Formula & Symmetry & System & Theory & Remark & Result \\
\hline
Nb5Cr4Fe & P4/mmm & - & r2SCAN + SOC & - & magnetic anisotropy constant K 0.077 MJ/m³; anisotropy energy E_ani 0.014 meV per magnetic atom \\
Fr2Au2Tl & C2/c, #15 & 197Au Mössbauer resonance & DFT-r2SCAN & - & Au Mössbauer ΔEQ 1.76 mm/s; electric field gradient Vzz at Au 16.0 ×10²¹ V/m²; quadrupole asymmetry parameter for gold 0.48 \\
MnPd9Pt2 & P4/mmm, #123 & - & DFT-r2SCAN & - & electric field gradient Vzz at Pt -1.36 ×10²¹ V/m²; quadrupole asymmetry parameter for platinum 0.00 \\
Pna21 ZnGeN2(100) on 6H SiC(0001)B & - & - & r2SCAN+rVV10 & - & work of separation W_sep 2.77 J/m2; shortest interfacial contact distance 1.64 Å; interface dipole potential 1.02 eV \\
Rb5Au2I & I4/mcm, #140 & 197Au Mössbauer resonance & DFT-r2SCAN & - & Au Mössbauer ΔEQ -1.45 mm/s; electric field gradient Vzz at Au -13.5 ×10²¹ V/m²; quadrupole asymmetry parameter for gold 0.21 \\
VCoRuIr & Pmmm & - & DFT-r2SCAN & - & asymptotic Curie temperature 229 K \\
Ti5Mn4Ga & P4/mmm & - & DFT-r2SCAN & - & E_above_hull 9 meV/atom \\
CaY2Au6 & P6/mmm, #191 & - & DFT-r2SCAN & - & electric field gradient Vzz at Au 33.5 ×10²¹ V/m²; quadrupole asymmetry parameter for gold 0.50; unsigned quadrupole coupling constant (QCC) of Au 443 MHz; highest zero-field quadrupole resonance frequency of the Au nuclei 231 MHz \\
antiperovskite Ca3BiN & - & N vacancy & DD-RSH-CAM & further charges may be stable & (+/2+) charge transition level above the VBM 0.42 eV; (+/2+) charge transition level below the CBM 0.66 eV; (0/+) charge transition level above the VBM 1.08 eV; (0/+) charge transition level below the CBM 0.00 eV \\
RuAl(110) [Pm-3m] on a NiS(11-20) [R3m] substrate & - & - & r2SCAN+rVV10 & - & work of separation W_sep 2.70 J/m2; shortest interfacial contact distance 2.25 Å; contact potential difference V_CPD -0.72 eV \\
TaPt2Zn2 & Cmmm & - & DFT-r2SCAN & - & T_vis of a 10 nm film 32 % \\
V2RuIr & P2_1/m, #11 & - & r2SCAN + SOC & - & magnetic anisotropy constant K 0.36 MJ/m³; anisotropy energy E_ani 0.12 meV per magnetic atom \\
ZnTe(110) [F-43m] covered by PbSe(110) [Fm-3m] & - & - & r2SCAN+rVV10 with HSE06 band edges & this method missed its lab check & valence band lineup (PbSe measured from ZnTe) 0.11 eV; conduction band lineup (PbSe measured from ZnTe) -1.77 eV \\
ordered Hf0.5Zr0.5O2 & P-1, #2 & substitutional Al on the Hf site, growth conditions most conducive to defect formation & r2SCAN with HSE06 band edges & - & formation energy (EF = Eg/2) 1.10 eV \\
CsBi & P2_1/c, #14 & - & r2SCAN shifted to the HSE06 gap + SOC & - & threshold energy for direct absorption of 10 per micrometer 0.93 eV \\
LaIr2Sb2 & P4/nmm, #129 & - & DFT-r2SCAN & - & universal anisotropy index A^U 0.19 \\
Ba4TiRe2O12 & R-3m, #166 & - & DFT-r2SCAN & - & mean Re spin magnetic moment including the spin polarization it induces 1 μB \\
BaFeF6 & R-3m, #166 & - & DFT-HSE06 & - & largest sphere-integrated Fe moment magnitude 3.38 μB; largest sphere-integrated F moment magnitude 0.11 μB \\
half-Heusler ZrCoBi & - & hole carriers & HSE06 + SOC & - & (S²σ/τ)_max at T = 300 K 16 ×10¹⁰ W/(m K² s); (S²σ/τ)_max at T = 600 K 55 ×10¹⁰ W/(m K² s); (S²σ/τ)_max at T = 900 K 96 ×10¹⁰ W/(m K² s) \\
Ti5Fe4Ir & P4/mmm & 193Ir Mössbauer spectrum & DFT-r2SCAN & - & Ir Mössbauer ΔEQ -0.73 mm/s; electric field gradient Vzz at Ir -4.74 ×10²¹ V/m²; quadrupole asymmetry parameter for iridium 0.00 \\
Y2TiGe2 & P4/mbm, #127 & - & r2SCAN + SOC & - & orbital contribution to the Ti magnetic moment with spins oriented along the c axis -0.035 μB; orbital moment per Ti atom (M ∥ a) -0.037 μB \\
MgIr4B4 & P4_2/nmc, #137 & - & DFT-r2SCAN & - & unsigned quadrupole coupling constant (QCC) of Ir 141 MHz; highest zero-field quadrupole resonance frequency of the Ir nuclei 80.6 MHz; quadrupole asymmetry parameter for boron 0.45 \\
NiIr2O6 & P4_2/mnm, #136 & - & r2SCAN+U & - & unsigned quadrupole coupling constant (QCC) of Ir 411 MHz; highest zero-field quadrupole resonance frequency of the Ir nuclei 208 MHz \\
Ba4Pt2Zn3 & C2/m & - & DFT-r2SCAN & - & nearest-neighbour bond length d(Pt–Zn) 2.58 Å; nearest-neighbour bond length d(Ba–Pt) 3.17 Å \\
AgCuCdSnSe4 & I-4, #82 & - & HSE06 + SOC & - & undoped thermopower at 300 K with ∇T along a -709 μV K⁻¹; undoped thermopower at 600 K with ∇T along a -362 μV K⁻¹; undoped thermopower at 900 K with ∇T along a -237 μV K⁻¹; undoped c-axis Seebeck coefficient at 300 K -744 μV K⁻¹; undoped c-axis Seebeck coefficient at 600 K -355 μV K⁻¹; undoped c-axis Seebeck coefficient at 900 K -222 μV K⁻¹ \\
La4IrPd & C2/c, #15 & - & DFT-r2SCAN & - & electric field gradient Vzz at Ir -28.9 ×10²¹ V/m²; quadrupole asymmetry parameter for iridium 0.58; unsigned quadrupole coupling constant (QCC) of Ir 571 MHz; highest zero-field quadrupole resonance frequency of the Ir nuclei 301 MHz \\
La4SnSb & C2/c, #15 & - & DFT-r2SCAN & - & ρλ product along the least favorable axis 78.6 ×10⁻¹⁶ Ω m² \\
LaPdPt2Ga2 & Cmmm, #65 & - & DFT-r2SCAN & - & electric field gradient Vzz at Pt -5.54 ×10²¹ V/m²; quadrupole asymmetry parameter for platinum 0.12 \\
AgCuIn2Se4 & I-4, #82 & - & HSE06 + SOC & - & thermoelectric power of the undoped crystal at 600 K with density-of-states scattering -626 μV K⁻¹; thermoelectric power of the undoped crystal at 900 K with density-of-states scattering -405 μV K⁻¹ \\
Ag3Au3In & P6_3/m, #176 & 197Au Mössbauer resonance & DFT-r2SCAN & - & Au Mössbauer ΔEQ 0.20 mm/s \\
FeNi12Zn3 & P4/mmm, #123 & - & r2SCAN + SOC & - & magnetic anisotropy constant K -0.15 MJ/m³; anisotropy energy E_ani -0.013 meV per magnetic atom \\
Sr2ScO4 & I4/mmm & - & DFT-HSE06 & - & theoretical bandgap energy 0.20 eV \\